First-principles data

With HSE06+D3(BJ), we obtain for Hf2TaS5Te [Cm] (remark: doubtful: it includes the strain energy of another functional's geometry) an E_f of -1.47 eV/atom. Calculations on AgAuCu2F12 [C2] with LDA yield a total magnetic moment per atom of 0.00 μ_B/atom. Calculations on the (110) surface of Ti2CoZn [P4/mmm] (10.6 Å film) with PBEsol yield a total magnetic moment per atom of 0.14 μ_B/atom. With LDA, we obtain for the FeCo5 (10-10) surface [P-62m] (slab thickness = 14.8 Å) a calculated band gap E_g of 0.00 eV. With r²SCAN, we obtain for Al_Hg in CuHgF5 [C2/m] (substituted fraction x = 1/4) a substitution energy E_sub of -8.73 eV. With HSE06, we obtain for a (100)-oriented slab of Ta3V2C5 (~9 Å thick ({211} of the parent cubic lattice), outermost Ta replaced by Nb) a calculated band gap E_g of 0.00 eV. Calculations on Nb_Ta in TaMo6 [R-3] (substituted fraction x = 1/5) with HSE06 yield a N(E) within ~0.4 eV of E_F of 0.414 states/eV per atom. With HSE06, we obtain for Sn substituting for Ga in GaNbO4 [C2/m] (1 in 6) a calculated width of the largest electronic gap close to E_F of 3.887 eV, a calculated E_LUMO − E_HOMO of 1.408 eV, a net magnetic moment of the simulation cell (spin only) of 1 μB and a largest local spin magnetic moment μ_spin of 0.432 μB. Calculations on a neutral Zn vacancy (next to 6 Al and 3 Mg) in MgZnAl [P31m] (27-atom cell) with LAK yield a N(E) within ~0.4 eV of E_F of 0.335 states/eV per atom. With r²SCAN, we obtain for v_Se^{0} (site 5 of 5) in ZrTa2Pt2Se10 [P-3m1] (45-atom simulation cell, with respect to the elemental phases) (remark: doubtful: it includes the strain energy of another functional's geometry) a formation enthalpy of 1.82 eV. Calculations on ThCd2 [P6/mmm] with r2SCAN+SOC yield a N(E) within ~0.4 eV of E_F of 0.755 states/eV per atom. Calculations on LuScMn4C4 [F222] with SOGGA11 yield an E_f of -0.51 eV/atom. Calculations on Pb_Nb in Mg4ZrNb3N8 [R-3m] (substituted fraction x = 1/6) with HSE06 yield a substitution energy E_sub of 6.73 eV. With r²SCAN, we obtain for the La4Y4Sc (001) surface [I4/mmm] (slab thickness = 7.6 Å) a N(E) within ~0.2 eV of E_F of 1.923 states/eV per atom. Calculations on ZnC [P6_3/mmc] with rVV10 yield a N(E) within ~0.4 eV of E_F of 0.161 states/eV per atom. Calculations on Sb_Se in GdCuOSe [P4/nmm] (substituted fraction x = 1/8) with HSE06 (remark: doubtful) yield a net magnetic moment of the simulation cell (spin only) of 55 μB. Calculations on an ultrathin sheet of CdI2 [R-3m] (N = 3 layers) with HISS yield an electron effective mass of 0.45 m_0. Calculations on the MgZn3S3Se (11-20) surface [P3m1] (slab thickness = 3.9 Å) with r²SCAN yield an electron affinity of 2.95 eV. With r²SCAN, we obtain for Cd substituting for Pd (site 2 of 4) in Pd9NiSn2 [P4/mmm] (2.78% Cd) a N(E) within ~0.4 eV of E_F of 0.649 states/eV per atom, a spin polarization near the Fermi level of -22.50 % and a largest local spin magnetic moment μ_spin of 1.286 μB. Calculations on TaNbMnB4 [Imm2] with MACE-MPA-0 (machine-learned potential) yield a mean atomic volume of 9.7 Å³/atom. Measurements on undoped WO3 (monoclinic, P21/c) find a band gap of 2.8 eV. Calculations on Al substituting for W (site 2 of 2) in monoclinic WO3 [P21/c] (1 in 8) with PBEsol yield a calculated width of the largest electronic gap close to E_F of 0.990 eV and a calculated E_LUMO − E_HOMO of 0.179 eV. Calculations on Co_Ge in A15 Mo3Ge (substituted fraction x = 1/8) with OFR2 yield a N(E) within ~0.4 eV of E_F of 0.569 states/eV per atom. With TASK, we obtain for v_Al^{0} (site 2 of 2) in BiFeAl2O6 [R3] (40 atoms per supercell) (remark: not the ground state) a net magnetic moment of the simulation cell (spin only) of 17 μB and a largest local spin magnetic moment μ_spin of 4.203 μB. With rev-vdW-DF2, we obtain for the ordered Mg0.8Zn0.2In (100) surface [P-1] (slab thickness = 10.1 Å) (remark: doubtful: it includes the strain energy of another functional's geometry) an E_surf of 0.60 J m-2. With rev-vdW-DF2, we obtain for an ultrathin sheet of ScSb3Se4Te2 [Cm] (1L) (remark: doubtful) an electron affinity of 4.97 eV. With DD-RSH-CAM+SOC, we obtain for v_Se^{0} (site 3 of 3) in Ca4MgSe5 [R-3m] (40 atoms per supercell) a calculated width of the largest electronic gap close to E_F of 1.477 eV and a calculated E_LUMO − E_HOMO of 1.365 eV. With r²SCAN, we obtain for Ir_Rh (next to 1 Au and 6 La) in La6Rh2CoAu [R3] (substituted fraction x = 1/8) a N(E) within ~0.4 eV of E_F of 0.812 states/eV per atom. With rVV10, we obtain for Ar_i^{0} in La2SnI2 [P-3m1] (35 atoms per supercell) a calculated E_LUMO − E_HOMO of 0.153 eV. Calculations on the ordered CoIn0.2Al0.8 (110) surface [P4/mmm] (slab thickness = 8.0 Å) with optPBE-vdW yield an E_vac − E_F of 4.88 eV. With r2SCAN+SOC, we obtain for BaLaAu4 [I-4m2] a N(E) within ~0.4 eV of E_F of 0.511 states/eV per atom. Calculations on the W6Ag (110) surface [C2/m] (slab thickness = 8.1 Å) with HSE06 (remark: doubtful: it includes the strain energy of another functional's geometry) yield an E_surf of 3.58 J m-2. With HSE06, we obtain for Ga3N2P [Imm2] a calculated width of the largest electronic gap close to E_F of 1.037 eV and a calculated E_LUMO − E_HOMO of 1.037 eV.